Computed values

We ran DFT (r2SCAN) on the neutral gallium vacancy in tetragonal Ba1 Ga4 Pd3 in P4/mmm (32-atom simulation cell) and found that its density of states N(E) averaged over approximately EF ± 0.4 eV is 0.424 states/eV per atom.

We ran DFT-PBEsol on a substitutional cobalt impurity at the platinum site (site 2 of 4) in tetragonal Pt9 Sn1 Zr2 in P4/mmm (1 out of 18) and found that its density of states N(E) averaged over approximately EF ± 0.4 eV is 0.357 states/eV per atom, its spin polarization around the Fermi energy is -18.68 %, its net spin magnetisation per cell is 0.745 Bohr magnetons and its largest atomic spin magnetic moment is 0.714 Bohr magnetons.

When a substitutional calcium impurity at the strontium site in orthorhombic Ga1 Ge4 Pd3 Sr2 in C222 (1 out of 6) is calculated with DFT (r2SCAN), the density of states N(E) averaged over approximately EF ± 0.4 eV is 0.394 states/eV per atom.

We ran vdW-DF3-opt2 on a substitutional zinc impurity at the aluminum site (next to 4 N) in hexagonal Al3 As1 N2 in P63mc (1 out of 24) and found that its density of states N(E) averaged over approximately EF ± 0.4 eV is 0.090 states/eV per atom.

We ran r²SCAN-L on orthorhombic Al2 Fe1 Mn3 Zn2 in Fmmm and found that its density of states N(E) averaged over approximately EF ± 0.4 eV is 0.549 states/eV per atom, its spin polarization around the Fermi energy is -33.85 % and its largest atomic spin magnetic moment is 2.985 Bohr magnetons.

When hexagonal Ga1 N3 Y4 in P63/mmc is calculated with hybrid DFT (HSE06), the density of states N(E) averaged over approximately EF ± 0.4 eV is 0.193 states/eV per atom.

We ran DFT (LDA) on trigonal F6 Nb1 Rb2 in P-3m1 and found that its density of states N(E) averaged over approximately EF ± 0.4 eV is 0.883 states/eV per atom.

We ran hybrid DFT (HSE06) on a substitutional boron impurity at the carbon site in hexagonal C2 Mg1 Zr3 in P63/mmc (1 out of 12) and found that its density of states N(E) averaged over approximately EF ± 0.4 eV is 0.426 states/eV per atom.